r²SCAN with semicore states predicts that an O atom (bonded to 1 In and 2 Ga at 1.83 to 2.12 Å) in a-InGaZnO4 at a low density of 4.75 g/cm³ (non-defective cell, melt-quench realization 1) (remark: such values missed their lab check; a learned potential made the glass) has an oxygen-17 quadrupolar coupling C_Q of 6.24 MHz.